Computed values

## KAg2PS4 (No. 121)
at 0 K, r²SCAN results
maximum r_ij^S: 4.93 pm/V
clamped (n³r)_max: 60.6 pm/V
maximum clamped n³r/ε (ε along the applied field): 6.56 pm/V

## LiNbO3-type zinc metagermanate (No. 161)
at 0 K, r²SCAN results
maximum r_ij^S: 0.54 pm/V
clamped (n³r)_max: 4.7 pm/V
maximum clamped n³r/ε (ε along the applied field): 0.25 pm/V

## defect chalcopyrite CdIn2Te4 (I-4)
at 0 K, r²SCAN+rVV10 results
maximum r_ij^S: 6.91 pm/V
clamped (n³r)_max: 171.6 pm/V
maximum clamped n³r/ε (ε along the applied field): 15.00 pm/V

## sodium iodate (NaIO3) (No. 161)
at 0 K, r²SCAN results
maximum r_ij^S: 14.34 pm/V
clamped (n³r)_max: 86.6 pm/V
maximum clamped n³r/ε (ε along the applied field): 11.98 pm/V

## RbBa(CO3)F (No. 44)
at 0 K, r²SCAN results
maximum r_ij^S: 4.96 pm/V
clamped (n³r)_max: 19.0 pm/V
maximum clamped n³r/ε (ε along the applied field): 2.43 pm/V

## KBaN (No. 216)
at 0 K, r²SCAN results
maximum r_ij^S: 27.79 pm/V
clamped (n³r)_max: 589.2 pm/V
maximum clamped n³r/ε (ε along the applied field): 31.91 pm/V

## SrPbAlNbO6 (No. 216)
at 0 K, r²SCAN results
maximum r_ij^S: 27.16 pm/V
clamped (n³r)_max: 321.0 pm/V
maximum clamped n³r/ε (ε along the applied field): 3.70 pm/V

## vanadium dioxyfluoride (VO2F) (No. 1)
at 0 K, r²SCAN results
maximum r_ij^S: 78.54 pm/V
clamped (n³r)_max: 980.3 pm/V
maximum clamped n³r/ε (ε along the applied field): 39.15 pm/V

## Rb2TaO3(OH) (Cm)
at 0 K, r²SCAN results
maximum r_ij^S: 53.39 pm/V
clamped (n³r)_max: 349.0 pm/V
maximum clamped n³r/ε (ε along the applied field): 8.54 pm/V

## 24R-silicon carbide
at 0 K, r²SCAN results
maximum r_ij^S: 0.35 pm/V
maximum clamped n³r/ε (ε along the applied field): 0.60 pm/V
clamped (n³r)_max: 6.1 pm/V

## Rb2(NO3)Cl (No. 160)
at 0 K, PBEsol results
maximum r_ij^S: 3.60 pm/V
largest n³r at constant strain: 12.8 pm/V
maximum clamped n³r/ε (ε along the applied field): 1.96 pm/V

## NaCaAs (No. 189)
at 0 K, r²SCAN results
maximum r_ij^S: 1.00 pm/V
clamped (n³r)_max: 20.9 pm/V
maximum clamped n³r/ε (ε along the applied field): 1.20 pm/V